Simulation summary

HSE06 on r2SCAN+rVV10 geometries predicts that P21/c monoclinic ZrO₂ with 6.25% Al and 3.12% Si cation-site substitution and 1.56% compensating O-site vacancies (fully relaxed Zr₂₉Al₂SiO₆₃ supercell, one special quasi-random structure) (remark: not checked against measurements; the polar phase is strongly distorted; the monoclinic phase is strongly distorted) has a highest occupied level relative to that of the polar Pca2_1 phase, aligned at the anions of 0.03 eV and a conduction band minimum relative to that of the polar Pca21 phase (aligned at the anions) of 0.16 eV.
HSE06 on r2SCAN+rVV10 geometries gives m-phase Hf₀.₅Zr₀.₅O₂ (P21/c) containing strontium at 3.12% and tungsten at 3.12% of all cations (fully relaxed Hf₁₅Zr₁₅SrWO₆₄ supercell, one special quasi-random structure) (remark: not checked against measurements) a highest occupied level relative to that of the polar Pca2_1 phase, aligned at the anions of -0.02 eV and a conduction band minimum relative to that of the polar Pca21 phase (aligned at the anions) of -0.17 eV.
HSE06 on r2SCAN+rVV10 geometries gives m-phase ZrO₂ (P21/c) containing lanthanum at 9.38% and vanadium at 9.38% of all cations (fully relaxed Zr₂₆La₃V₃O₆₄ supercell, one special quasi-random structure) (remark: not checked against measurements; the polar phase is strongly distorted) a highest occupied level relative to that of the polar Pca2_1 phase, aligned at the anions of -0.03 eV and a conduction band minimum relative to that of the polar Pca21 phase (aligned at the anions) of -0.02 eV.
HSE06 on r2SCAN+rVV10 geometries predicts that monoclinic (P21/c) ZrO2 with La on 12.5% of the cation sites and W on 6.25% of the cation sites (stress-free, one quasi-random Zr26La4W2O64 cell) (remark: not checked against measurements; the monoclinic phase is strongly distorted) has a highest occupied level relative to that of the polar Pca2_1 phase, aligned at the anions of -0.10 eV and a conduction band minimum relative to that of the polar Pca21 phase (aligned at the anions) of 0.17 eV.
HSE06 on r2SCAN+rVV10 geometries gives m-phase HfO₂ (P21/c) containing aluminum at 12.5% and molybdenum at 6.25% of all cations (fully relaxed Hf₂₆Al₄Mo₂O₆₄ supercell, one special quasi-random structure) (remark: not checked against measurements) a highest occupied level relative to that of the polar Pca2_1 phase, aligned at the anions of 0.09 eV and a conduction band minimum relative to that of the polar Pca21 phase (aligned at the anions) of 0.18 eV.
HSE06 on r2SCAN+rVV10 geometries gives antipolar orthorhombic Pbca Hf₀.₇₅Zr₀.₂₅O₂ with a silicon cation fraction of 6.25% (fully relaxed Hf₂₃Zr₇Si₂O₆₄ supercell, one special quasi-random structure) (remark: not checked against measurements) a highest occupied level relative to that of the polar Pca2_1 phase, aligned at the anions of 0.14 eV and a conduction band minimum relative to that of the polar Pca21 phase (aligned at the anions) of -0.37 eV.
HSE06 on r2SCAN+rVV10 geometries gives La-P co-doped Pbcn HfO₂ (3.12 cat.% La, 3.12 cat.% P) (fully relaxed Hf₃₀LaPO₆₄ supercell, one special quasi-random structure) (remark: not checked against measurements) a highest occupied level relative to that of the polar Pca2_1 phase, aligned at the anions of -0.17 eV and a conduction band minimum relative to that of the polar Pca21 phase (aligned at the anions) of 0.14 eV.
HSE06 on r2SCAN+rVV10 geometries gives tetragonal ZrO₂:Zn,W (P42/nmc, 3.12% Zn and 3.12% W relative to all cations) (fully relaxed Zr₃₀ZnWO₆₄ supercell, one special quasi-random structure) (remark: not checked against measurements) a highest occupied level relative to that of the polar Pca2_1 phase, aligned at the anions of -0.19 eV and a conduction band minimum relative to that of the polar Pca21 phase (aligned at the anions) of 0.38 eV.